transition-state theory on r²SCAN+rVV10 run on clean Ru(0001), (benzene)(1,3-cyclohexadiene)ruthenium adsorbed on a full inhibitor layer of aniline (bound by aniline → C6H6N* + ½ H2; 1.9 per nm²), A = 1.57 nm² per cell (remark: not checked against measurements; with estimated vibrations) finished: Arrhenius activation energy of molecular desorption (250 °C) = 0.95 eV, log10 of the prefactor of molecular desorption in s⁻¹ (250 °C) = 17.9, log10 of the rate constant of molecular desorption in s⁻¹ (150 °C) = 6.5, log10 of the rate constant of molecular desorption in s⁻¹ (250 °C) = 8.7, log10 of the rate constant of molecular desorption in s⁻¹ (350 °C) = 10.2
transition-state theory on HSE06-D3(BJ)//r²SCAN+rVV10 run on hydroxylated monoclinic ZrO2(-111), with 4.5 bridging OH per nm², bis(ethylcyclopentadienyl)ruthenium adsorbed on a full inhibitor layer of aniline (bound by aniline + OH* → C6H6N* + H2O; 2.3 per nm²), less one molecule per cell,, 1.33 nm² cell (remark: not checked against measurements; with estimated vibrations) finished: Arrhenius activation energy of molecular desorption (250 °C) = 1.33 eV, log10 of the rate constant of molecular desorption in s⁻¹ (150 °C) = 2.3, log10 of the rate constant of molecular desorption in s⁻¹ (250 °C) = 5.4, log10 of the rate constant of molecular desorption in s⁻¹ (350 °C) = 7.4
transition-state theory on ωB97M-V//r²SCAN+rVV10 run on amorphous SiO2 with 4.1 OH per nm², carrying the product of O-H* + Ru(EtCp)(dmpd) → O-Ru(EtCp)* + Hdmpd, H2 adsorbed, A = 1.45 nm² per cell (remark: not checked against measurements; one patch of a glass that a learned potential made; the precursor's own reaction is doubtful; the slab has a lower form) finished: Arrhenius activation energy of molecular desorption (250 °C) = 0.33 eV, log10 of the rate constant of molecular desorption in s⁻¹ (150 °C) = 11.4, log10 of the rate constant of molecular desorption in s⁻¹ (250 °C) = 12.2, log10 of the rate constant of molecular desorption in s⁻¹ (350 °C) = 12.7, log10 of the rate constant of molecular desorption in s⁻¹ (450 °C) = 13.0
transition-state theory on HSE06-D3(BJ)//r²SCAN+rVV10 run on amorphous Si3N4 with 4.3 NH2 and 4.3 NH per nm², bis(cyclopentadienyl)dimethylhafnium adsorbed on a full inhibitor layer of acetylacetone (enol) (bound by Hacac + NH2* → C5H7O2* + NH3; 3.4 per nm²), 1.16 nm² cell (remark: not checked against measurements; one patch of a glass that a learned potential made; the slab has a lower form; with estimated vibrations) finished: Arrhenius activation energy of molecular desorption (250 °C) = 0.65 eV, log10 of the rate constant of molecular desorption in s⁻¹ (150 °C) = 10.0, log10 of the rate constant of molecular desorption in s⁻¹ (250 °C) = 11.5, log10 of the rate constant of molecular desorption in s⁻¹ (350 °C) = 12.5
transition-state theory on HSE06-D3(BJ)//r²SCAN+rVV10 run on amorphous HfO2 with 6.7 OH per nm², HfI4 adsorbed on a full inhibitor layer of bis(dimethylamino)dimethylsilane (bound by SiMe2(NMe2)2 + H* → SiC4H12N* + C2H7N; 1.7 per nm²), 1.19 nm² cell (remark: not checked against measurements; one patch of a glass that a learned potential made; with estimated vibrations) finished: Arrhenius activation energy of molecular desorption (250 °C) = 0.87 eV, log10 of the rate constant of molecular desorption in s⁻¹ (150 °C) = 7.4, log10 of the rate constant of molecular desorption in s⁻¹ (250 °C) = 9.4, log10 of the rate constant of molecular desorption in s⁻¹ (350 °C) = 10.8
transition-state theory on optB88-vdW//r²SCAN+rVV10 run on bare W(110), dicarbonyl(cyclopentadienyl)cobalt adsorbed, 1.13 nm² cell (remark: not checked against measurements; the adsorbed molecule has a nearly broken bond) finished: Arrhenius activation energy of molecular desorption (250 °C) = 4.28 eV, log10 of the rate constant of molecular desorption in s⁻¹ (150 °C) = -30.9, log10 of the rate constant of molecular desorption in s⁻¹ (250 °C) = -21.1, log10 of the rate constant of molecular desorption in s⁻¹ (350 °C) = -14.5, log10 of the rate constant of molecular desorption in s⁻¹ (450 °C) = -9.8
transition-state theory on r²SCAN+rVV10 run on amorphous Al2O3 with 7.2 OH/nm², 2,2,6,6-tetramethyl-3,5-heptanedione (enol) adsorbed, A = 2.22 nm² per cell (remark: not checked against measurements; one patch of a glass that a learned potential made; the slab has a lower form) finished: Arrhenius activation energy of molecular desorption (250 °C) = 1.34 eV, log10 of the prefactor of molecular desorption in s⁻¹ (250 °C) = 18.8, log10 of the rate constant of molecular desorption in s⁻¹ (150 °C) = 2.8, log10 of the rate constant of molecular desorption in s⁻¹ (250 °C) = 5.9, log10 of the rate constant of molecular desorption in s⁻¹ (350 °C) = 7.9, log10 of the rate constant of molecular desorption in s⁻¹ (450 °C) = 9.4
transition-state theory on optB88-vdW//r²SCAN+rVV10 run on bare TiN(100), imidazole adsorbed, 1.16 nm² cell (remark: not checked against measurements; its electronic state is in doubt) finished: Arrhenius activation energy of molecular desorption (250 °C) = 1.00 eV, log10 of the rate constant of molecular desorption in s⁻¹ (150 °C) = 4.8, log10 of the rate constant of molecular desorption in s⁻¹ (250 °C) = 7.1, log10 of the rate constant of molecular desorption in s⁻¹ (350 °C) = 8.6, log10 of the rate constant of molecular desorption in s⁻¹ (450 °C) = 9.7
transition-state theory on rev-vdW-DF2//r²SCAN+rVV10 run on clean Cu(111), benzenethiol adsorbed, A = 0.88 nm² per cell (remark: this method missed its lab check on desorption) finished: Arrhenius activation energy of molecular desorption (250 °C) = 0.77 eV, log10 of the rate constant of molecular desorption in s⁻¹ (150 °C) = 7.9, log10 of the rate constant of molecular desorption in s⁻¹ (250 °C) = 9.7, log10 of the rate constant of molecular desorption in s⁻¹ (350 °C) = 10.9, log10 of the rate constant of molecular desorption in s⁻¹ (450 °C) = 11.7
transition-state theory on optB88-vdW//r²SCAN+rVV10 run on amorphous TiO2 with 4.1 OH/nm², (benzene)(1,3-cyclohexadiene)ruthenium adsorbed, A = 1.46 nm² per cell (remark: not checked against measurements; one patch of a glass that a learned potential made) finished: Arrhenius activation energy of molecular desorption (250 °C) = 1.15 eV, log10 of the rate constant of molecular desorption in s⁻¹ (150 °C) = 4.1, log10 of the rate constant of molecular desorption in s⁻¹ (250 °C) = 6.7, log10 of the rate constant of molecular desorption in s⁻¹ (350 °C) = 8.5, log10 of the rate constant of molecular desorption in s⁻¹ (450 °C) = 9.8
transition-state theory on rev-vdW-DF2//r²SCAN+rVV10 run on clean Mo(110), bis(ethylbenzene)molybdenum adsorbed on a full inhibitor layer of 3-hexyne (bound by hexyne → C6H9* + ½ H2; 3.3 per nm²), less one molecule per cell,, A = 1.54 nm² per cell (remark: not checked against measurements; a structure isn't fully relaxed; with estimated vibrations) finished: Arrhenius activation energy of molecular desorption (250 °C) = 0.64 eV, log10 of the rate constant of molecular desorption in s⁻¹ (150 °C) = 10.8, log10 of the rate constant of molecular desorption in s⁻¹ (250 °C) = 12.3
transition-state theory on r²SCAN+rVV10 run on amorphous Ta2O5 with 4.7 OH per nm², MoO2Cl2 adsorbed on a full inhibitor layer of bis(dimethylamino)dimethylsilane (bound by SiMe2(NMe2)2 + H* → SiC4H12N* + C2H7N; 3.1 per nm²), 1.27 nm² cell (remark: not checked against measurements; one patch of a glass that a learned potential made; the slab has a lower form; with estimated vibrations) finished: Arrhenius activation energy of molecular desorption (400 °C) = 0.90 eV, log10 of the prefactor of molecular desorption in s⁻¹ (400 °C) = 18.1, log10 of the rate constant of molecular desorption in s⁻¹ (250 °C) = 9.4, log10 of the rate constant of molecular desorption in s⁻¹ (400 °C) = 11.3, log10 of the rate constant of molecular desorption in s⁻¹ (550 °C) = 12.5